With DFT (PBEsol), we obtain for Cu substituting for Zn (site 1 of 2) in MgZnO2 (space group P3m1) (1 in 8) an energy of substitution of 2.6 eV.
Calculations on the (112̄0) facet of GaInAsSb (space group R3m) (4.3 Å slab) with DFT (PBEsol) yield an ionisation energy of 5.1 eV.
Calculations on D022 Al₃Ti with DFT (PBE) yield a DOS within ~0.2 eV of E_F of 0.440 states/eV per atom and an average Fermi velocity of 4.575 10⁵ m/s.
Calculations on the neutral Ir self-interstitial in fcc Ir (space group Fm3̄m) (27-atom cell, chemical potentials of the pure elements) with MEAM (force field) yield a defect formation energy of 18.3 eV.
Calculations on the (112̄0) facet of 2H-InCuO₂ (space group P6₃/mmc) (5.0 Å slab) with PBE+D4 yield an ionisation energy of 4.5 eV.
With revPBE, we obtain for the (0001) facet of hcp Li (space group P6₃/mmc) (20.0 Å slab) (remark: doubtful: it includes the strain energy of another functional's geometry) a surface formation energy of 0.5 J/m².
Calculations on an isolated sheet of SnSSe (space group P2₁/m) (2-layer slab) with PBE+D3(BJ) yield an EA of 5.2 eV.
With PET-OMat-S (machine-learned potential), we obtain for a neutral Zn-on-Cd antisite defect (site 1 of 2) in ZnCd₂Mg₂Te₅ (space group Cm) (30-atom cell, chemical potentials of the pure elements) a defect formation energy of 0.0 eV.
Calculations on Na4SeO5 (space group P-1) with MACE-MPA-0 (machine-learned potential) yield a cell volume per atom of 13 Å³ per atom.
Calculations on AlScIn₄As₄N₂ (space group P3m1) with PET-MAD-S 1.6 (machine-learned potential) yield a formation energy per atom of -0.4 eV/atom.
With PBE+D3(BJ), we obtain for an isolated sheet of ReMoS₄ (space group Pmmn) (4-layer slab) a vacuum work function of 4.4 eV.
With PBEsol+D3, we obtain for the (010) surface of Si2N2O (space group Cmc21) (5.5 Å film) a surface formation energy of 2.5 J/m².
Calculations on NiPtFe₂ (space group Pmmm) with EAM (force field) yield a bulk modulus K of 167 GPa.
With MACE-MPA-0 (machine-learned potential), we obtain for Al-site Ge in Al₃Zr₁₀Sb₃ (space group P6̄2m) (substitution level 1/6) an energy of substitution of -1.0 eV.
With DFT-LDA, we obtain for the (110) facet of Al₂CuNi (space group P4/mmm) (8.2 Å slab) a vacuum work function of 4.8 eV.
Calculations on the (112̄0) facet of α-NiS (6.8 Å slab) with DFT (PBE) yield a surface formation energy of 0.4 J/m².
With PET-MAD-S 1.6 (machine-learned potential), we obtain for As-site Ge in ordered AlP₀.₅As₀.₅ (space group P4̄m2) (substitution level 1/8) an energy of substitution of 2.2 eV.
With HSE03, we obtain for the (100) facet of ordered Ge₀.₇₅Si₀.₂₅ (space group P4̄m2) (H-terminated 5.9 Å slab) a computed energy gap of 2.0 eV.
Calculations on the (110) surface of Na3Bi (space group Fm-3m) (5.4 Å film) with PET-OMat-S (machine-learned potential) yield a surface formation energy of 0.3 J/m².
With DFT (r2SCAN), we obtain for the (100) surface of WTi5C6 (space group C2/m) (6.4 Å film) (remark: doubtful) a DOS within ~0.2 eV of E_F of 0.297 states/eV per atom.
Calculations on Si₂CSn (space group Cm) with DFT (PBE) yield a DOS within ~0.4 eV of E_F of 0.229 states/eV per atom.
With DFT-LDA, we obtain for a neutral vacant Al site (next to 3 As and 1 Sb) in GaAlAsSb (space group Pm) (32-atom simulation cell) a mean outward relaxation of the nearest neighbours around the defect of -0.227 Å and a largest displacement magnitude among host-lattice atoms of 0.569 Å.
With DFT (PBE), we obtain for the (001) facet of Al₂Cu₃ (space group C2/m) (12.9 Å slab) a DOS within ~0.2 eV of E_F of 0.309 states/eV per atom.
With DFT (r2SCAN), we obtain for the (112̄0) facet of ordered Sn₀.₂₅Ge₀.₇₅ (space group R3m) (H-terminated 6.4 Å slab) an EA of 3.6 eV.
With DFT (PBEsol), we obtain for the (110) surface of NiO (space group Fm-3m) (8.7 Å film) (remark: doubtful: the cells may be in different spin or electronic states, so their differences needn't come from the stated change) a DOS within ~0.2 eV of E_F of 0.789 states/eV per atom, a spin polarisation near the Fermi level of 9.41 % and a largest local magnetic moment (spin contribution) of 1.037 Bohr magnetons.
With HSE06@PBE, we obtain for inverse spinel Ga₂MgO₄ (space group Imma) a computed largest spacing between adjacent energy levels near the Fermi level of 4.411 eV and a computed HOMO-LUMO energy gap ΔE_HL of 4.411 eV.
With PET-OMAD-S (machine-learned potential), we obtain for the (110) surface of HfZr2N3 (space group I4/mmm) (4.6 Å film) a surface formation energy of 1.5 J/m².
With DFT (r2SCAN), we obtain for a sheet of PdNb2Se3S3 (remark: doubtful: it includes the strain energy of another functional's geometry) a formation energy per atom of -0.9 eV/atom.
Calculations on TaLuO₄ (space group Cmmm) with DFT (PBEsol) yield an a of 6.846 Å, a cell length b of 7.021 Å, a unit-cell parameter c of 3.184 Å, a D_calc of 9.112 g/cc, a mean nearest-neighbour (NN) spacing of 2.015 Å and a mean separation ⟨d⟩ between lutetium and its 6 closest neighbors of 2.193 Å. Experimentally, TaLuO4 (phase not stated) has a density of 9.75 g/cm³.
Calculations on the (001) facet of GeSb (space group Fm3̄m) (5.7 Å slab) with DFT (PBEsol) yield a DOS within ~0.2 eV of E_F of 0.372 states/eV per atom.
Calculations on ordered MnSi₀.₅Ge₀.₅ (space group P2₁) with PET-OMat-S (machine-learned potential) yield a bulk modulus K of 111 GPa.
With WC, we obtain for Si₄Ge₃C (space group P4̄3m) (remark: doubtful: it includes the strain energy of another functional's geometry) an excess enthalpy over a mechanical mixture of F4̄3m SiGe and F4̄3m SiC of 253.4 meV atom⁻¹.